Task: estimate the PBEsol result for the (110) face of tetragonal Mg3La4Sc in P4/mmm (11.0 Å slab).
Answer: N(E) within ~0.2 eV of EF 1.367 states/eV per atom

Q: What does HSE06 give for In substituting for Si in LaPdZn2Si in Imm2 (20% In)?
A: The N(E) within ~0.4 eV of EF is 0.392 states/eV per atom.

Q: What does HSE12s+SOC give for the (11-20) face of trigonal LaYCu2Si2 in P-3m1 (8.3 Å slab)?
A: The theoretical energy gap is 0.00 eV.

Task: estimate the BLYP result for a neutral Ag vacancy in Ni4AgAl5 in P4/mmm (40-atom cell, from the pure elements) (remark: doubtful: it includes the strain energy of another functional's geometry).
Answer: E_form -0.49 eV

Task: estimate the WC result for monoclinic ordered Mg0.6Hg0.4Se0.1S0.1Te0.8 in Pm (remark: doubtful: it includes the strain energy of another functional's geometry).
Answer: enthalpy of formation -0.60 eV/atom

Task: estimate the LDA result for the (11-20) surface of PdPtGe in P3m1 (6.1 Å film) (remark: doubtful: it includes the strain energy of another functional's geometry).
Answer: surface formation energy 1.78 J/m^2

Q: What does rev-vdW-DF2 give for W6SeS3 in Amm2 (remark: doubtful: it includes the strain energy of another functional's geometry)?
A: The enthalpy of formation is -0.06 eV/atom.

Task: estimate the AM05 result for a neutral Ge-on-Sn antisite in SnGe3 in R-3m (32-atom cell).
Answer: N(E) within ~0.4 eV of EF 0.068 states/eV per atom

Q: What does PBEsol give for a neutral Al vacancy (next to 3 Al, 4 Pt and 3 Ru) in monoclinic Ru3Pt4NiAl4 in Cm (36-atom supercell, elemental reference states)?
A: The E_form is 1.39 eV.

Q: What does HSE06 give for a (010)-oriented film of TiNb3Ga2 (≈13-Å-thick layer with the outermost Ga substituted by Al, indices in the ordered crystal's lattice basis)?
A: The electron work function is 4.52 eV.

Q: What does r²SCAN+rVV10 give for an atomically thin sheet of monoclinic Pb2ZnO2Cl2 in C2/m (2L)?
A: The cleaving energy is 0.40 J/m^2.

Q: What does r²SCAN+rVV10 give for a neutral Ga antisite on the Ni site (next to 6 Ga, 1 Ge and 6 Ni) in rhombohedral Ni4Ga3Ge in R3 (32-atom supercell, elemental reference states)?
A: The E_form is 2.11 eV.